{"compound": "bare anatase TiO2(101)", "system": "reacted F2 (split into 2 × F (on Ti)), coverage 0.86 per nm²", "method": "r2SCAN on r2SCAN+rVV10 geometries", "remark": "other products may be lower", "vacuum level (VL) shift due to the adsorbate, referenced to the adsorbate-free surface [eV]": 0.31}
{"compound": "HfF₄ (100)", "system": "ligand transfer F* + Sn(acac)2 → acac* + SnF(acac), which hands acac to a top Hf atom (originally bonded to 6 F), A = 1.52 nm² per surface cell", "method": "r2SCAN+rVV10", "r(O–Hf) for the newly formed bond, product [Å]": 2.09}
{"compound": "α-cristobalite SiO2(101) with 4.9 single silanols per nm²", "system": "C atom (in C9H23Al2O2; bonded to 3 H and Al; one of 3 alike) of the adsorbed product of the step O-SiMe3* + [AlMe2(OiPr)]2 → O-Al2Me3(OiPr)2* + SiMe4 (earlier: SiMe3(NMe2) binds at O-H and loses NMe2 as HNMe2), coverage 0.61 per nm²", "method": "r2SCAN ΔSCF on r2SCAN+rVV10 geometries", "remark": "its lab check passed, but had no case like this; the product may have lower forms", "BE(C 1s) relative to E_vac of the surface prior to adsorption (single-line experimental calibration) [eV]": 288.94}
{"compound": "oxygen as an impurity at the asymmetrical 52.2° (3 -4 0)//(2 -11 10) boundary (Σ = 75) in NiAl with the CsCl structure", "system": "minimum-energy arrangement found, solute density 3.25 atoms nm⁻²", "method": "PBEsol + Landauer transport", "remark": "the same calculation in r2SCAN missed its lab check on pure metals' clean boundaries; a lower structure may exist; may depend on the cell's size; may not be converged", "RA [fΩ m²]": 0.966, "average reflection probability R for electrons incident from the (3 -4 0) grain [%]": 49.8, "average reflection probability R for electrons incident from the (2 -11 10) grain [%]": 50.2, "specific Landauer conductance (per unit area) [×10¹⁵ S/m²]": 0.5173}
{"compound": "extra F atom at an interstitial site in an Ru(0001)/a-Al₂O₃/Ru(0001) sandwich", "system": "interface #1, 2.2 Å from the electrode's outermost atomic layer, 10.5×10¹³/cm²", "method": "DFT-r2SCAN", "remark": "one site in one model; not checked against measurements", "E_f at the electrode's E_F (F₂ molecule reference) [eV]": -3.71}
{"compound": "Cl-terminated Si(100)-(2×1), one Cl per dimer atom", "system": "etch step (*Ge)(*Si)(*SiCl)SiCl → the surface without it + SiCl2(g) (SiCl2 leaving, with its neighbour's Cl; Ge in place of one of the site's Si neighbours), A = 1.18 nm² per surface cell", "method": "rev-vdW-DF2//r2SCAN+rVV10", "remark": "r2SCAN+rVV10 missed its lab check on desorption; for the first to leave a perfect terrace", "energy of reaction with the products at infinite separation [eV]": 4.63, "E_des of the gaseous product [eV]": 0.54}
{"compound": "non-crystalline HfAl₂O₅", "system": "reaction Al-O + H2O → Al-OH + H-O of one molecule with one Al-O bond, one representative site: d(Al–O) = 1.75 Å, attacked Al neighbors 4 O, leaving O neighbors 1 Al + 2 Hf, ∠Al–O–X = 96°, 126° from this bond", "method": "r2SCAN+rVV10", "remark": "this method missed its lab check on reaction energies; a learned potential made the glass; other bonds change too; the search is unsure in glasses with a metal; the attacked bond doesn't fully break; includes a lasting rearrangement of the glass", "ΔG of reaction at 25 °C, 1 bar per gas [eV]": 0.87, "ΔG of reaction at 400 °C, 1 bar per gas [eV]": 1.50, "ΔG of reaction at 900 °C, 1 bar per gas [eV]": 2.30}
{"compound": "ZnTe", "space_group": "F-43m", "system": "N substituting for Te at an intrinsic stacking fault (ISF) on (111), q = -1", "method": "HSE06 on r2SCAN geometries", "remark": "not checked against measurements", "dopant segregation energy at the site closest to the fault plane, taken from the side of the polar fault with the lower dopant energy, negative values meaning segregation is favored [eV]": 0.053, "dopant segregation energy at the most favorable site near the fault, taken from the side of the polar fault with the lower dopant energy, negative values meaning segregation is favored [eV]": 0.031}
{"compound": "bare amorphous InGaZnO4", "system": "etch step *In + *OH + HBr(g) → *In-Br + H2O(g) (HBr turning OH into H2O, with its Br going to In; once the site has reacted with 1 HBr), 1.16 nm² cell", "method": "r2SCAN+rVV10", "remark": "not checked against measurements; one patch of a glass that a learned potential made; other bonds change too; the reference surface relaxed to a lower form", "reverse activation energy from the adsorbed products [eV]": 1.30, "overall activation energy with desorption included, taken as the largest climb from any state to a later one [eV]": 1.31}
{"compound": "aqueous [In(C2F3O2)(H2O)5]²⁺", "system": "octahedral, singlet, ligand bound by 1 carboxyl O; ligand, in any protonation state: trifluoroacetate", "method": "B3LYP-D4/C-PCM with no outer waters", "In–O(carboxyl) bond length [Å]": 2.156, "shortest In–O(water) distance [Å]": 2.193, "largest In–O_w bond distance [Å]": 2.211}
{"compound": "P21/c monoclinic phase of HfO₂ with Ba dopants on 6.25% of cation sites and Mo co-dopants on 6.25%", "system": "zero pressure, one Hf₂₈Ba₂Mo₂O₆₄ SQS", "method": "r2SCAN+rVV10", "effective CN of Ba": 6.5, "mean bond length of barium atoms [Å]": 2.496, "effective CN of Hf": 6.3, "mean bond length of hafnium atoms [Å]": 2.115, "effective CN of Mo": 5.2, "mean bond length of molybdenum atoms [Å]": 1.893}
{"compound": "an adlayer of TiCp on Si-terminated C54-TiSi2(111)", "system": "1.36 nm² cell", "method": "r2SCAN+rVV10//rev-vdW-DF2", "remark": "not checked against measurements; lies above a mixture of thinner and denser layers in rev-vdW-DF2", "adsorbate formation energy averaged over the layer, 3.7 nm⁻², with chemical potentials set by Ti(s), CH₄(g) and H₂(g) [eV]": 4.32}